DFT results

When an O atom (neighbours Zn at 1.93 Å (which has 3 O), In at 2.11 Å (5 O), In at 2.14 Å (5 O); 3.42 Å from the defect) at an O vacancy (charge +2; the missing O was bonded to 2 Ga and 1 Zn; nearest metals Ga at 2.2 Å, Zn at 2.3 Å, Ga at 2.6 Å, Zn at 3.0 Å and Ga at 3.3 Å) in amorphous InGaZnO4 of low density (5.24 g/cm³) is calculated with r²SCAN (remark: such values missed their lab check; a learned potential made the glass; the structure isn't a minimum in HSE06; includes a lasting rearrangement of the glass), the quadrupole coupling C_Q of ¹⁷O is 5.09 MHz and the field-gradient asymmetry η is 0.28.